We ran r2SCAN meta-GGA on TaWMo2N4 (P-3m1, no. 164) (under 12 GPa pressure) and found that its phonon-limited basal-plane resistivity at room temperature is 10.38 micro-ohm cm, its ρ_c (phonon-limited, 300 K) is 54.59 micro-ohm cm, its electron-phonon coupling strength λ is 0.644 and its conduction-electron mean free path at room temperature is 6.325 nm.

We ran r2SCAN meta-GGA on TiZn2Ge (P4/mmm, no. 123) and found that its phonon-limited basal-plane resistivity at room temperature is 9.010 micro-ohm cm, its ρ_c (phonon-limited, 300 K) is 12.15 micro-ohm cm, its electron-phonon coupling strength λ is 0.212 and its conduction-electron mean free path at room temperature is 14.77 nm.

We ran r2SCAN meta-GGA on TiMoCu2Ge4 (P4mm) (remark: doubtful) and found that its phonon-limited basal-plane resistivity at room temperature is 78.10 micro-ohm cm, its ρ_c (phonon-limited, 300 K) is 72.48 micro-ohm cm, its electron-phonon coupling strength λ is 0.241 and its conduction-electron mean free path at room temperature is 5.729 nm.

When V2ZnN (P6_3/mmc, no. 194) (same cell size and shape as Ti2ZnN) is calculated with DFT (PBEsol), the phonon-limited basal-plane resistivity at room temperature is 35.69 micro-ohm cm, the ρ_c (phonon-limited, 300 K) is 38.29 micro-ohm cm, the electron-phonon coupling strength λ is 0.377 and the conduction-electron mean free path at room temperature is 4.043 nm.

We ran r2SCAN meta-GGA on Sn5C (P3m1, no. 156) (remark: doubtful) and found that its phonon-limited basal-plane resistivity at room temperature is 85.77 micro-ohm cm, its ρ_c (phonon-limited, 300 K) is 348.6 micro-ohm cm, its electron-phonon coupling strength λ is 0.667 and its conduction-electron mean free path at room temperature is 6.952 nm.

When ZrIrAuZn (I-4m2, no. 119) is calculated with DFT (PBEsol) (remark: doubtful), the phonon-limited basal-plane resistivity at room temperature is 45.97 micro-ohm cm, the ρ_c (phonon-limited, 300 K) is 63.56 micro-ohm cm, the electron-phonon coupling strength λ is 0.154 and the conduction-electron mean free path at room temperature is 18.10 nm.

We ran r2SCAN meta-GGA on Y2HfP3 (I4/mmm, no. 139) and found that its phonon-limited basal-plane resistivity at room temperature is 26.55 micro-ohm cm, its ρ_c (phonon-limited, 300 K) is 17.62 micro-ohm cm, its electron-phonon coupling strength λ is 0.381 and its conduction-electron mean free path at room temperature is 10.02 nm.

We ran r2SCAN meta-GGA on Zr3CN2 (P-3m1, no. 164) and found that its phonon-limited basal-plane resistivity at room temperature is 15.52 micro-ohm cm, its ρ_c (phonon-limited, 300 K) is 15.88 micro-ohm cm, its electron-phonon coupling strength λ is 0.654 and its conduction-electron mean free path at room temperature is 6.016 nm.

We ran r2SCAN meta-GGA on BaSrGa2Ge2 (P4mm, no. 99) and found that its phonon-limited basal-plane resistivity at room temperature is 21.71 micro-ohm cm, its ρ_c (phonon-limited, 300 K) is 647.2 micro-ohm cm, its electron-phonon coupling strength λ is 0.605 and its conduction-electron mean free path at room temperature is 5.877 nm.

We ran DFT (PBEsol) on WVSi2 (P-6m2, no. 187) (remark: doubtful: two programs disagree under PBEsol) and found that its phonon-limited basal-plane resistivity at room temperature is 20.12 micro-ohm cm and its electron-phonon coupling strength λ is 0.376.

We ran r2SCAN meta-GGA on Hf4AuC2P (P-6m2) and found that its phonon-limited basal-plane resistivity at room temperature is 30.76 micro-ohm cm, its ρ_c (phonon-limited, 300 K) is 232.9 micro-ohm cm, its electron-phonon coupling strength λ is 0.438 and its conduction-electron mean free path at room temperature is 5.425 nm.

We ran DFT (PBEsol) on YTa3Al8 (R3m) (on the lattice of YZr3Al8) and found that its phonon-limited basal-plane resistivity at room temperature is 108.9 micro-ohm cm, its ρ_c (phonon-limited, 300 K) is 117.9 micro-ohm cm, its electron-phonon coupling strength λ is 1.141 and its conduction-electron mean free path at room temperature is 2.758 nm.